Task: estimate the GGA-PBEsol result for the (1 0 0) surface plane of Pt₂Si [I4/mmm] (3.9 Å film).
Answer: average nearest-neighbor distance 2.410 Å, vertical distance between the film's topmost and bottommost nuclei 1.948 Å and minimum nearest-neighbour distance 2.410 Å

Task: estimate the GGA-PBE result for the (1 0 0) surface plane of LaY₃P₄ [I4/mmm] (5.8 Å film).
Answer: average nearest-neighbor distance 2.779 Å, vertical distance between the film's topmost and bottommost nuclei 3.208 Å and minimum nearest-neighbour distance 2.752 Å

Q: What does GGA-PBEsol give for the (0 1 0) surface plane of Bi₂Sb₂SeTe₅ [Cm] (6.4 Å film)?
A: The average nearest-neighbor distance is 2.858 Å, the vertical distance between the film's topmost and bottommost nuclei is 5.734 Å and the minimum nearest-neighbour distance is 2.669 Å.

Q: What does GGA-PBEsol give for the (101̄0) surface plane of Mo₃CP₂ [R32] (9.4 Å film)?
A: The average nearest-neighbor distance is 2.242 Å, the vertical distance between the film's topmost and bottommost nuclei is 8.442 Å and the minimum nearest-neighbour distance is 1.983 Å.

Q: What does GGA-PBE give for the (112̄0) surface plane of MgZrO₃ [R3c] (8.0 Å film)?
A: The average nearest-neighbor distance is 2.008 Å, the vertical distance between the film's topmost and bottommost nuclei is 7.255 Å and the minimum nearest-neighbour distance is 1.890 Å.

Q: What does r²SCAN give for the (100) surface of Cd [I4/mmm] (13.4 Å film)?
A: The average nearest-neighbor distance is 2.917 Å, the vertical distance between the film's topmost and bottommost nuclei is 11.57 Å and the minimum nearest-neighbour distance is 2.917 Å.

Task: estimate the GGA-PBEsol result for the (100) surface of tetragonal SrHfO3 [I4/mcm] (8.6 Å film).
Answer: average nearest-neighbor distance 2.102 Å, vertical distance between the film's topmost and bottommost nuclei 7.625 Å and minimum nearest-neighbour distance 1.922 Å

Task: estimate the GGA-PBEsol result for the (112̄0) surface plane of Ti₄C₃N [R3̄m] (7.6 Å film).
Answer: average nearest-neighbor distance 2.060 Å, vertical distance between the film's topmost and bottommost nuclei 6.086 Å and minimum nearest-neighbour distance 1.996 Å

Task: estimate the GGA-PBEsol result for the (0 0 1) surface plane of alpha-MoSi₂ [I4/mmm] (7.8 Å film).
Answer: average nearest-neighbor distance 2.524 Å, vertical distance between the film's topmost and bottommost nuclei 6.269 Å and minimum nearest-neighbour distance 2.508 Å

Task: estimate the GGA-PBEsol result for the (1 0 0) surface plane of MnP-type NiGe (5.3 Å film).
Answer: average nearest-neighbor distance 2.326 Å, vertical distance between the film's topmost and bottommost nuclei 4.748 Å and minimum nearest-neighbour distance 2.290 Å

Task: estimate the GGA-PBEsol result for the (110) surface of GeBiTe2 [P2/m] (6.2 Å film).
Answer: average nearest-neighbor distance 2.780 Å, vertical distance between the film's topmost and bottommost nuclei 3.860 Å and minimum nearest-neighbour distance 2.732 Å

Task: estimate the GGA-PBEsol result for the (11-20) surface of TaCu [R-3m] (9.7 Å film).
Answer: average nearest-neighbor distance 2.597 Å, vertical distance between the film's topmost and bottommost nuclei 8.000 Å and minimum nearest-neighbour distance 2.524 Å